compound & symmetry & method & result \\
\hline
Al2 Ge1 Mo3 Si3 & C2 & r2SCAN+rVV10 & hyperbolic window width ΔE 0.00 eV; C* value in CIELAB colour space 1; color coordinate L* 74; colour coordinate a* 1; b* 0.0; smallest principal plasma frequency ħω_p 2.16 eV \\
WC-type ZrTe & - & r²SCAN & hyperbolic window width ΔE 0.00 eV; C* value in CIELAB colour space 3; color coordinate L* 72; colour coordinate a* -1; b* 2; solar absorptance α_s (flat surface) 54 % \\
Er2TeSe & R-3m & r2SCAN+rVV10 & hyperbolic window width ΔE 0.89 eV; C* value in CIELAB colour space 26; color coordinate L* 73; colour coordinate a* 1; b* 25; smallest principal plasma frequency ħω_p 2.12 eV \\
Hg4 S1 Se2 Te1 & I4̄2m & r2SCAN+rVV10 & hyperbolic window width ΔE 0.00 eV; C* value in CIELAB colour space 5; color coordinate L* 66; colour coordinate a* -3; b* 4.2; solar absorptance α_s (flat surface) 68 % \\
C1 Cr2 Pr1 Si2 & P4/mmm & r²SCAN & hyperbolic window width ΔE 0.00 eV; C* value in CIELAB colour space 2; color coordinate L* 74.7; colour coordinate a* -2; b* 0.0; smallest principal plasma frequency ħω_p 2.14 eV \\
Cu5 Ni3 & R3̄m & r²SCAN & hyperbolic window width ΔE 0.00 eV; C* value in CIELAB colour space 4; color coordinate L* 86; colour coordinate a* 1; b* 4; smallest principal plasma frequency ħω_p 6.40 eV \\
Al6 Sr5 & P6̄m2 & r²SCAN & hyperbolic window width ΔE 0.00 eV; C* value in CIELAB colour space 3; color coordinate L* 77.3; colour coordinate a* -1; b* 3; smallest principal plasma frequency ħω_p 2.39 eV \\
Fe6Ga & R-3m & r²SCAN & hyperbolic window width ΔE 0.00 eV; C* value in CIELAB colour space 4; color coordinate L* 78; colour coordinate a* 1; b* 4; smallest principal plasma frequency ħω_p 5.07 eV \\
Al2 B6 Sc1 & P6/mmm & r²SCAN & hyperbolic window width ΔE 0.00 eV; C* value in CIELAB colour space 15; color coordinate L* 65; colour coordinate a* 11; smallest principal plasma frequency ħω_p 5.64 eV; intermediate-to-maximum principal plasma frequency ratio 0.87 \\
B2 Ca1 Ni1 Ru1 & I4̄m2 & r²SCAN & hyperbolic window width ΔE 0.00 eV; C* value in CIELAB colour space 8; color coordinate L* 72; colour coordinate a* -1; b* 8; smallest principal plasma frequency ħω_p 0.71 eV \\
Al1 Ca1 Ge2 & P3̄m1 & r²SCAN & hyperbolic window width ΔE 0.00 eV; C* value in CIELAB colour space 3; color coordinate L* 73.6; colour coordinate a* 0.00; b* -3; smallest principal plasma frequency ħω_p 1.22 eV \\
A15 Nb₃Sb & - & r²SCAN & hyperbolic window width ΔE 0.00 eV; C* value in CIELAB colour space 3; color coordinate L* 80; colour coordinate a* -3; b* 1; smallest principal plasma frequency ħω_p 2.43 eV \\
C1 Ta1 V1 & P3m1 & r2SCAN+rVV10 & hyperbolic window width ΔE 0.00 eV; C* value in CIELAB colour space 1; color coordinate L* 77; colour coordinate a* 0.00; b* 1; smallest principal plasma frequency ħω_p 2.87 eV \\
L11 NiCu & R3̄m & r²SCAN & hyperbolic window width ΔE 0.00 eV; C* value in CIELAB colour space 4; color coordinate L* 83.8; colour coordinate a* 0.00; b* 4; smallest principal plasma frequency ħω_p 5.39 eV \\
B6 Ta5 & Cmmm & r²SCAN & hyperbolic window width ΔE 0.00 eV; C* value in CIELAB colour space 6; color coordinate L* 78; colour coordinate a* 1; b* 6; smallest principal plasma frequency ħω_p 5.07 eV \\
Cu2TeS2 & C2/m & r2SCAN+rVV10 & hyperbolic window width ΔE 0.00 eV; C* value in CIELAB colour space 3; color coordinate L* 77.3; colour coordinate a* -3; b* 2; smallest principal plasma frequency ħω_p 2.61 eV \\
B2 Pt5 & C2/c & r²SCAN & hyperbolic window width ΔE 0.00 eV; C* value in CIELAB colour space 8; color coordinate L* 77; colour coordinate a* 0.00; b* 8; smallest principal plasma frequency ħω_p 4.81 eV \\
Bi2 Ga1 La1 & P6/mmm & r²SCAN & hyperbolic window width ΔE 0.00 eV; C* value in CIELAB colour space 4; color coordinate L* 77; colour coordinate a* 3; b* 3; smallest principal plasma frequency ħω_p 2.64 eV \\
B1 Ga3 Ta5 & P6₃/mcm & r²SCAN & hyperbolic window width ΔE 0.00 eV; C* value in CIELAB colour space 3; color coordinate L* 78; colour coordinate a* -3; b* 2; smallest principal plasma frequency ħω_p 2.55 eV \\
B2 Nb1 Ni1 & Pnma & r²SCAN & hyperbolic window width ΔE 0.00 eV; C* value in CIELAB colour space 7; color coordinate L* 77.6; colour coordinate a* 0.00; b* 7; smallest principal plasma frequency ħω_p 2.00 eV \\
C2 Cr1 Ti1 & R3̄m & r²SCAN & hyperbolic window width ΔE 0.00 eV; C* value in CIELAB colour space 3; color coordinate L* 76; colour coordinate a* -2; b* -1.4; smallest principal plasma frequency ħω_p 4.27 eV \\
Pd2SbTe & P-6m2 & r²SCAN & hyperbolic window width ΔE 0.00 eV; C* value in CIELAB colour space 4.3; color coordinate L* 85; colour coordinate a* 2; b* 4; smallest principal plasma frequency ħω_p 5.33 eV \\
Hg1 N2 Ti3 & P6₃/mmc & r²SCAN & hyperbolic window width ΔE 0.00 eV; C* value in CIELAB colour space 3; color coordinate L* 79; colour coordinate a* 2; b* 2; smallest principal plasma frequency ħω_p 2.24 eV \\
Cu1 Rh1 Zr2 & P2₁/m & r²SCAN & hyperbolic window width ΔE 0.00 eV; C* value in CIELAB colour space 5; color coordinate L* 77; colour coordinate a* 1; b* 4; smallest principal plasma frequency ħω_p 2.86 eV \\
Li3Ba4H10 & I4/mmm & r²SCAN & hyperbolic window width ΔE 0.32 eV; C* value in CIELAB colour space 6; color coordinate L* 41; colour coordinate a* 6; b* 2; solar absorptance α_s (flat surface) 83 % \\
Sc4SbTe4 & C2/m & r2SCAN+rVV10 & hyperbolic window width ΔE 0.00 eV; C* value in CIELAB colour space 1; color coordinate L* 67; colour coordinate a* -1; b* 0.0; smallest principal plasma frequency ħω_p 2.37 eV \\
Ru2CuAl3 & Cmmm & r²SCAN & hyperbolic window width ΔE 0.00 eV; C* value in CIELAB colour space 8; color coordinate L* 75.3; colour coordinate a* -1; b* 8; smallest principal plasma frequency ħω_p 4.10 eV \\
Ni3Si & Pm-3m & r²SCAN & hyperbolic window width ΔE 0.00 eV; C* value in CIELAB colour space 6; color coordinate L* 86; colour coordinate a* -2; b* 5; smallest principal plasma frequency ħω_p 1.99 eV \\
Fe5 Pt4 & I4/mmm & r²SCAN & hyperbolic window width ΔE 0.00 eV; C* value in CIELAB colour space 1; color coordinate L* 82; colour coordinate a* 1; b* -1; smallest principal plasma frequency ħω_p 5.41 eV \\
TaNb3Ga2C2 & P3m1 & r²SCAN & hyperbolic window width ΔE 0.00 eV; C* value in CIELAB colour space 1; color coordinate L* 74; colour coordinate a* 0.00; b* -1; smallest principal plasma frequency ħω_p 2.84 eV \\
Sr3In2 & I4/mmm & r2SCAN+rVV10 & hyperbolic window width ΔE 0.00 eV; C* value in CIELAB colour space 9; color coordinate L* 81; colour coordinate a* 7; b* 5; smallest principal plasma frequency ħω_p 3.32 eV \\
U2Ni3Si6 & Cmmm & r²SCAN & hyperbolic window width ΔE 0.00 eV; C* value in CIELAB colour space 2; color coordinate L* 76; colour coordinate a* 0.00; b* 2; smallest principal plasma frequency ħω_p 1.35 eV \\